Simulation summary

## SnSi6C7 (space group I-4m2), -2% biaxial strain in the (001) plane
PBE results
lattice constant a: 3.098 Å
lattice constant c: 31.90 Å
density: 4.027 g/cm³
mean distance to the nearest neighbour: 1.906 Å
shortest distance from C to its first shell of neighbours: 1.873 Å
longest distance from C to its first shell of neighbours: 2.119 Å

## Pt2S3Se (space group P3m1), at 1 GPa
PBE+D3(BJ) results
lattice constant a: 3.590 Å
lattice constant c: 10.07 Å
density: 8.349 g/cm³
mean distance to the nearest neighbour: 2.413 Å
mean distance from the Pt site to its 6 nearest neighbours: 2.420 Å

## CoNiGe4 (space group R-3m)
PBEsol results
lattice constant a: 3.972 Å
lattice constant c: 19.48 Å
density: 7.636 g/cm³
mean distance to the nearest neighbour: 2.417 Å
shortest distance from Ni to its first shell of neighbours: 2.444 Å
longest distance from Ni to its first shell of neighbours: 2.466 Å

## h-boron nitride, under biaxial strain of +1.5% in the (0001) plane
rev-vdW-DF2 results
lattice constant a: 2.550 Å
lattice constant c: 6.584 Å
density: 2.222 g/cm³
mean distance to the nearest neighbour: 1.472 Å
shortest distance from B to its first shell of neighbours: 1.472 Å
longest distance from B to its first shell of neighbours: 1.472 Å
lab value: unstrained BN (hexagonal (h-BN), P63/mmc): a = 2.504, c = 6.661 Å; unstrained BN (hexagonal, P63/mmc): density = 2.3 g/cm³ (theoretical full density)